crystal, symmetry, system, theory, remark, result
diamond (C), -, "(H_i + Si_C) complex, M_tot = 1 μ_B at q = 0, M_tot = 0 μ_B at q = -1, metastable state at q = 0", HISS, the pair isn't bound at some charges, mass-weighted displacement ΔQ between the charge states (0/-1) 0.73 amu^½ Å; largest displacement of an atom between the charge states (0/-1) 0.11 Å
monolayer TaOBr2 in the NbOI2 structure, -, after relaxation of an initially polar structure, r2SCAN, the same calculation in r2SCAN+rVV10 missed its lab check; it has no polar well, polar displacement of the metals along the metal-oxygen chain axis 0.000 Å
amorphous-phase In2O3, -, "O atom (bonded to 4 In; 2.76 Å from the defect) at an O vacancy holding one H (charge +1; as H on metal; the missing O was bonded to 4 In; nearest metals In at 2.0 Å, In at 2.4 Å, In at 2.5 Å, In at 2.6 Å and In at 3.4 Å)", r2SCAN, such values missed their lab check; a learned potential made the glass, quadrupole coupling C_Q of ¹⁷O 3.90 MHz; field-gradient asymmetry η 0.20
interstitial oxygen near the 4H-SiC(0001)/Al2O3 interface, -, "4.6 Å into the amorphous Al2O3 from interface 2, the C face, (000-1), of 4H-SiC against Al2O3, bonded to 3 Al at charge -2", HSE06, one site in one model, "net spin moment (charge state -2) 0.00 μB; length of the O atom's shortest bond, to Al (charge state -2) 1.796 Å; intrinsic atomic orbital (IAO) charge of the O atom (charge state -2) -0.92 e"
amorphous oxide of Ga and Zn in the atomic ratio 2:1, -, "O atom (bonded to 2 Ga and 1 Zn; 2.99 Å from the defect) at interstitial H (charge -1; as H on metal; nearest metals Ga at 1.5 Å, Zn at 2.4 Å, Ga at 2.5 Å, Ga at 2.9 Å and Ga at 3.3 Å)", LAK on r2SCAN geometries, such values missed their lab check; a learned potential made the glass; usually not the lowest form at this charge, quadrupole coupling C_Q of ¹⁷O 4.86 MHz
gaseous GaF3(PMe3), -, name: trifluoro(trimethylphosphine)gallium, binary-encounter-Bethe (BEB) theory on G0W0 levels//ωB97X-D3(BJ), not checked against measurements, total electron-impact ionization cross section at 100 eV 18.1 Å²; total electron-impact ionization cross section at 200 eV 15.4 Å²; total electron-impact ionization cross section at 500 eV 9.73 Å²; total electron-impact ionization cross section at 1000 eV 6.12 Å²
gas-phase dissociative ionization e⁻ + VCl3(NEt2) → VCl3 + NEt2⁺ (rearranged) + 2 e⁻, -, -, ωB97M-V//ωB97X-D3(BJ), not checked against measurements, thermochemical threshold energy at 0 K 7.65 eV
tetragonal GeO2, -, "(Si_Ge + As_Ge) complex, q = 0, S = 1/2, approximately C_2v symmetry", PBEsol on HSE06 geometries, this charge is never the stable one, net spin on all the As atoms 0.24 electrons; net spin on all the Ge atoms 0.12 electrons; net spin on all the O atoms 0.64 electrons; net spin on all the Si atoms 0.01 electrons
"aluminum-doped HfO2 in the polar Pca2_1 phase, Al on 12.5% of cation sites with compensating V_O on 3.12% of O sites", -, "(001) film, 0% biaxial strain, Hf28Al4O62 SQS cell, homogeneous polarization switching with polar and spacer layers interchanged", LDA, the same calculation in r2SCAN+rVV10 missed its lab check; a more distorted form of the stress-free polar phase is lower; real films switch at far lower fields, intrinsic coercive field from the path's steepest slope (forward) 5.9 MV/cm; intrinsic coercive field from the path's steepest slope (backward) 6.1 MV/cm
H3PO4 attack on a Si(OH)F2-OSiH3 cluster representing SiO2 with Si–O bond rupture in aqueous medium, -, "associative attack at 1 molar etchant, with 6 more water molecules included explicitly", ωB97M-V/SMD//B3LYP-D4, this method missed its lab check, electronic energy of the product complex relative to the separated reactants -35.6 kJ/mol
CH3C(C)(CH2)NH2* dissociation into CH3C(CH2)NH2* and C* on Pt(111), -, -, r2SCAN+rVV10//rev-vdW-DF2, the same calculation in rev-vdW-DF2 missed its lab check, activation barrier from the adsorbed reactant 0.68 eV
interstitial oxygen in amorphous gallium zinc oxide (Ga:Zn = 5:1), -, "at the position where it settles into a peroxide moiety at charge 0, one O bridging Ga atoms at 1.94 and 2.03 Å, the other bridging Ga atoms at 1.91 and 2.08 Å", HSE06, "a learned potential made the glass; not checked against measurements, and a related check on crystals missed; a single hole may be bound too weakly; one site in one model; a lower form of another sort isn't counted", transition level above valence band (-1/-2) 0.92 eV
bare (0001)-oriented Ru, -, "band of the Ru-O stretch of O bonded to C and Ru (one mode per cell) at the reacting site after the step CoCp(CO)2 → Co(C5H5)(CO)* + CO*, A_cell = 1.0 nm²", rev-vdW-DF2, not checked against measurements; the product may have lower forms, "infrared intensity (per cell, field normal to the surface) 0.0 km/mol"
"Al(C2H5)3* → Al(C2H5)2* + C2H5* on Ta-precovered, Al-terminated Al3Ta(110) (17.9 Ta/nm²)", -, lateral cell area: 1.4 nm², harmonic transition-state theory on r2SCAN+rVV10//rev-vdW-DF2, "the same calculation in rev-vdW-DF2 missed its lab check on clean surfaces' barriers; an adsorbed state may be short-lived; it may split as it lands; no saddle, as the path falls straight to the products; may be too fast, as any rise to the separated fragments isn't counted", log10 of the forward rate constant in s⁻¹ (200 °C) 13.0; log10 of the forward rate constant in s⁻¹ (300 °C) 13.1; log10 of the forward rate constant in s⁻¹ (400 °C) 13.1
Al3Y, P63/mmc, "site-exchange disorder, LRO parameter 0.75, ordered = 1, random = 0", PBEsol, the lattice partly rebuilt itself on relaxing, shortest distance from Y to the nearest Y 2.90 Å; shortest distance from Y to the nearest Al 2.76 Å; shortest distance from Al to the nearest Al 2.47 Å
V_O defect in the interface region of a-La2O3 on a-SiO2, -, "4-coordinated site (all La) in amorphous La2O3, 3.1 Å away from interface 1", HSE06, one site in one model; shallow levels aren't counted; a charge may be bound only by the small cell; a lower structure may be missing, stable charge with the Fermi level at the VBM of amorphous La2O3 2 e; stable charge with the Fermi level at the CBM of amorphous La2O3 -1 e
4H-SiC, -, "(Ge_Si + B_Si) complex, 4H polytype, charge 0, spin 1/2, on the hexagonal site of Si and the hexagonal site of Si, about C1 symmetry, nucleus: Si with 4 C at 1.86 to 1.90 Å, 1.86 Å from the atom with the most spin", r2SCAN on HSE06 geometries, the isotropic part lacks core polarization, isotropic ²⁹Si hyperfine coupling a 27.3 MHz; axial ²⁹Si hyperfine coupling b (A∥ = a + 2b) 0.69 MHz
pristine GaAs (110) facet, -, "N atom (bonded to 2 C, and to Ga of the surface) of intact adsorbed Sn(NMe2)4, adsorption density 0.74 nm⁻²", r2SCAN ΔSCF on r2SCAN+rVV10 geometries, "its lab check passed, but had no case like this; partly dissociated, with a bond stretched by over 18%", "core-level N 1s binding energy (from the vacuum level of the adsorbate-free surface, calibrated to one measured line) 403.04 eV"
reaction AlH(CH3)2* → AlH(CH3)* + CH3* on Al-terminated RuAl(100) precovered with 11.2 CO per nm², -, lateral cell area: 1.07 nm², rev-vdW-DF2, "this method missed its lab check on clean surfaces' barriers; the layer rearranges into a higher form than its reference, and a lower one may exist; the barrier may be too low, as DFT didn't follow the whole path", energy of the transition state relative to the gas-phase reactant 1.67 eV
initially clean Al(111) with 10.9 Br atoms added per nm², -, "recoil ejection of AlBr2 from the surface, single trajectory, 1.834 eV kick to the whole AlBr2 group along the outward normal (2 Al-Br surface bonds, Al 2.06 Å below the topmost atom), 0.83 nm² cell at 0 K, fragment taken as the kicked atoms with the ligands they carried, less any lost on the way", r2SCAN molecular dynamics, "may be off, as the trajectory didn't conserve energy well", kinetic energy of the departing fragment along the normal (at 1441.51 fs) 0.14 eV; kinetic energy of the departing fragment along the normal (at 1558.38 fs) 0.16 eV
gas-phase protolysis W((CH3)3CN)2(N(CH3)2)2 + HI → W((CH3)3CN)2(N(CH3)2)I + HN(CH3)2, -, -, ωB97X-D3(BJ), -, reaction entropy at 298 K and 1 bar 21.7 J/(mol K); zero-point contribution to the reaction enthalpy 17.2 kJ/mol
"S-covered Rh(100) at a coverage of 13.9 S atoms/nm², starting from the clean surface", -, "reaction S(g) → S(surface), A = 1.15 nm² per surface cell", rev-vdW-DF2//r2SCAN+rVV10, "r2SCAN+rVV10 missed its lab check; a rebuilt layer, which a real surface needn't reach; r2SCAN+rVV10's magnetism here may be an artefact", mean reaction energy (from zero up to this coverage) -4.72 eV
"TiO2 (brookite, 16 f.u.) with In-for-Ti substitution (×2) and O vacancy (×1)", -, "most stable arrangement identified, cell fully relaxed at 0 GPa", PBEsol, the same calculation in r2SCAN+rVV10 missed its lab check; the rutile cell can't hold a distortion that may lower it; these methods wrongly put other TiO2 phases below rutile; the brookite cell's phonons weren't tested, energy relative to the rutile phase -30.1 meV per formula unit
Si3Ge (space group P-4m2) in which Pb replaces 2.08% of the Si atoms (7.5×10²⁰ cm⁻³), -, "ordered alloy, periodic neutral dopants, site beside 2 Si and 2 Ge, undoped r2SCAN lattice, site symmetry mm2, no SOC", TASK on r2SCAN geometries, "not checked against measurements; another form is close in energy, and other methods may prefer it", "dopant scattering potential for electrons (rms matrix element times cell volume, between states 0.57 Å⁻¹ apart and 0.21 eV from the band edge) 58 eV Å³"
amorphous oxide of In and Zn in the atomic ratio 1:3, -, "O atom (bonded to 2 In and 2 Zn; 3.84 Å from the defect) at an O vacancy (charge 0; the missing O was bonded to 3 In and 1 Zn; nearest metals In at 1.8 Å, In at 2.0 Å, Zn at 2.5 Å, In at 2.7 Å and In at 3.5 Å)", r2SCAN, such values missed their lab check; a learned potential made the glass; it may ionize in a larger cell, quadrupole coupling C_Q of ¹⁷O 1.69 MHz; field-gradient asymmetry η 0.71
aqueous-phase hydrolysis of the B–N linkage in the cluster B(NH2)(OH)-NHB(NH2)2 modelling boron nitride, -, associative reaction in pure water with 3 more waters included explicitly, ωB97M-V/C-PCM//B3LYP-D4, this method missed its lab check, "Gibbs energy of the reactant complex relative to the separated reactants (25 °C) 21.5 kJ/mol; Gibbs energy of the first intermediate relative to the separated reactants (adduct, 25 °C) 79.3 kJ/mol; Gibbs energy of the second transition state relative to the separated reactants (3 H transfers, 25 °C) 90.5 kJ/mol; Gibbs energy of the second intermediate relative to the separated reactants (adduct, 25 °C) 14.0 kJ/mol; Gibbs energy of the third intermediate relative to the separated reactants (adduct, 25 °C) 45.0 kJ/mol; Gibbs energy of the fourth transition state relative to the separated reactants (H transfer, 25 °C) 43.7 kJ/mol"
a 4-atom Mn cluster on monolayer 1T-PtSe2, -, "lowest form found, unreacted with the surface", PBEsol, the same calculation in r2SCAN+rVV10 missed its lab check; rests on an intact structure that is metastable against reacting with the surface; its magnetic state differs between methods, binding energy per atom against free atoms (positive if bound) 2.48 eV
the reaction H2* → 2 H* on Si-terminated NiSi2(111) precovered with 9.5 Cl per nm², -, 1.15 nm² cell, RPBE//rev-vdW-DF2, not checked against measurements; the surface itself rearranges, reaction energy (each species adsorbed separately) 0.08 eV
"P42/nmc tetragonal Hf0.5Zr0.5O2, Sc on 12.5% of cation sites, compensating O vacancies on 3.12% of O sites", -, "in-plane lattice fixed to the polar phase's (111) plane at 0% biaxial strain, most stable orientation of this phase, one Hf14Zr14Sc4O62 special quasirandom structure", r2SCAN+rVV10, -, mean Bader charge of Hf 2.73 e
pristine (001) facet of m-HfO2, -, "F atom (bonded to Mo, and to 2 Hf of the surface) of intact adsorbed MoF6, adsorption density 0.95 nm⁻²", HSE06 ΔSCF on r2SCAN+rVV10 geometries, "its lab check passed, but had no case like this; the surface is metastable, as it has a lower form; partly dissociated, with a bond stretched by over 18%; at best metastable, as a reacted form is lower; a bond of the surface opens", "core-level F 1s binding energy (from the vacuum level of the adsorbate-free surface, calibrated to one measured line) 691.01 eV"
reaction NiCp(NO)* + H* → Ni(NO)* + CpH* on Ni(111), -, -, rev-vdW-DF2, "this method missed its lab check; the path's real top is probably higher; only an estimate, as no saddle converged", activation barrier from the separately adsorbed reactants 1.12 eV
rhombohedral LaAlO3, -, "Fe_Al defect, total magnetic moment 5 μB for q = 0 and 4 μB for q = -1", HISS, "such barriers missed their lab check, and real ones can be far lower", Marcus capture barrier (electron capture at charge 0) 0.26 eV; classical capture barrier from the configuration-coordinate curves (hole capture at charge -1) 1.97 eV; Marcus capture barrier (hole capture at charge -1) 1.94 eV